- CrMnRh$_{4}$Ga$_{2}$ intermetallic (P4/mmm, No. 123): r2SCAN meta-GGA Ga 4s orbital occupancy per atom 1.2, occupied Ga 4s band center relative to the Fermi level -7.39 eV, Ga 4p orbital occupancy per atom 2.3, occupied Ga 4p band center relative to the Fermi level -4.01 eV